Simulation summary

[MS-B86bl] monoclinic Cu₂CdGeSe₂Te₂ (C2, #5), Pb incorporated on the Ge sublattice, on 1 of 4 sublattice sites (remark: doubtful: it includes the strain energy of another functional's geometry): substitution energy = 0.31 eV
[r²SCAN+D4] Cd2Zn3Te5 (R3m), Se substituting for Te (site 4 of 5), 1 in 20: substitution energy = -0.28 eV
[WC] cubic PtN₂ (Pa3̄, #205), Hf incorporated on the Pt sublattice, on 1 of 8 sublattice sites (remark: doubtful: it includes the strain energy of another functional's geometry): substitution energy = -2.11 eV
[PBEsol] tetragonal Mg₂In₉Sn (P4/mmm, #123), Al incorporated on the Mg sublattice, on 1 of 4 sublattice sites: substitution energy = 0.70 eV
[PBEsol] tetragonal PdCu₄ (P4₂/m, #84), Li incorporated on the Cu sublattice (site 2 of 4), on 1 of 32 sublattice sites: substitution energy = -0.43 eV
[r²SCAN+rVV10] CaOBr, Te incorporated on the Br sublattice in a sheet, on 1 of 8 sublattice sites: substitution energy = 3.28 eV
[LDA] monoclinic ZrS₃ (P2₁/m, #11), Co incorporated on the Zr sublattice, on 1 of 8 sublattice sites (remark: doubtful: it includes the strain energy of another functional's geometry): substitution energy = 6.12 eV
[PET-OMat-S (machine-learned potential)] tetragonal NiGe (P4/nmm, #129), Cu incorporated on the Ni sublattice, on 1 of 16 sublattice sites: substitution energy = 0.81 eV
[r2SCAN] V3Cr3Mn2 (Pmmm), Ni substituting for Cr (next to 2 Cr and 6 V), 1 in 12: substitution energy = 0.13 eV
[optB88-vdW] Th3P4-type La₃Se₄, I incorporated on the Se sublattice, on 1 of 16 sublattice sites (remark: doubtful: it includes the strain energy of another functional's geometry): substitution energy = 1.51 eV
[SCAN+rVV10] trigonal AgAl₅ (P3m1, #156), Ge incorporated on the Al sublattice (site 6 of 10), on 1 of 40 sublattice sites (remark: doubtful: it includes the strain energy of another functional's geometry): substitution energy = 0.28 eV
[HSE06] triclinic Cu₃Nb₂O₈ (P1̄, #2), W incorporated on the Nb sublattice, on 1 of 4 sublattice sites (remark: not the ground state; doubtful: it includes the strain energy of another functional's geometry): substitution energy = 2.52 eV